Simulation summary

Compound  Space group  Functional  Result
rhodium titanium nitride RhTi6N4  Cmcm  DFT-r2SCAN  heat of formation -1.61 eV per atom
C14H13AgF6N5P  P-1  r2SCAN+rVV10 shifted to the HSE06 gap  direct absorption edge (α = 1 μm⁻¹) 3.29 eV; calculated blueshift of the absorption onset from the bandgap 0.17 eV; direct absorption edge (α = 10 μm⁻¹) 3.67 eV; α_direct at λ = 589 nm 0.00 per μm; η_max of an ideal 0.5 μm thick solar cell (direct transitions only) 2.4 %
Cu2Si2As3P  C2  DFT-HSE06  calculated energy gap 0.00 eV
KB3H8  P21/m  DFT-HSE06  calculated Eg^dir 7.49 eV; calculated fundamental gap including spin–orbit effects 7.36 eV
Na4AgAt5  R-3m  r2SCAN+rVV10 shifted to the HSE06 gap  n(0) 2.11; electronic contribution to the dielectric constant 4.43; real refractive index (589 nm) 2.21; double refraction at long wavelengths 0.015; double refraction for 589 nm light 0.021; direct absorption edge (α = 1 μm⁻¹) 3.10 eV
Mg5Pd3Zn intermetallic  P6_3/mcm  DFT-r2SCAN  principal EFG component Vzz at the Pd site -1.62 ×10²¹ V/m²; palladium electric field gradient (EFG) asymmetry parameter 0.18; magnitude of the Pd quadrupole coupling constant 25.8 MHz; highest Pd NQR frequency 7.69 MHz; principal EFG component Vzz at the Zn site -1.56 ×10²¹ V/m²; zinc electric field gradient (EFG) asymmetry parameter 0.00
gamma-Cu2V2O7  -  DFT-r2SCAN  distance between the nearest vanadium and oxygen atoms 1.66 Å; distance between the nearest copper and oxygen atoms 1.88 Å
Mg4Pt2Zn  R-3m  DFT-r2SCAN  bandwidth of hyperbolic dispersion 0.00 eV; average interband contribution to Im(ε) in the 800–2500 nm range 43